Calculated properties

rev-vdW-DF2 predicts that AlHCl adsorbed on the Co (0001) facet has a net QTAIM charge on the adsorbate of 0.48 e, a ΔΦ (after minus before adsorption) at one adsorbate per 0.85 nm² of 0.07 eV and an ω$_{max}$ of the adsorbate (harmonic) of 1874 cm-1. r2SCAN+rVV10 gives thiophene adsorbed on amorphous Al2O3 with 7.2 OH per nm² (associative (non-dissociative) adsorption at 0.90 nm⁻²) (remark: one small patch, and a learned potential made the glass; the surface is metastable, as it has a lower form; a bond of the surface opens) a net atoms-in-molecules (Bader) charge on the adsorbate of 0.03 e and a VL shift upon adsorption of 0.00 eV. rev-vdW-DF2 gives CHNH on Si-terminated tetragonal WSi$_{2}$(112) a net QTAIM charge on the adsorbate of -0.83 e, a ΔΦ (after minus before adsorption) at one adsorbate per 1.24 nm² of -0.59 eV and an ω$_{max}$ of the adsorbate (harmonic) of 3381 cm-1. r2SCAN+rVV10 gives MoO$_{2}$Cl$_{2}$ on Si$_{0.5}$Ge$_{0.5}$(100) with Si–OH and Ge–H on every dimer, arranged on alternate sides of the row (associative (non-dissociative) adsorption at 0.82 nm⁻²) (remark: one random arrangement of the alloy; at best metastable, as a reacted form is lower in r2SCAN+rVV10) a net atoms-in-molecules (Bader) charge on the adsorbate of -0.07 e and a VL shift upon adsorption of 0.58 eV.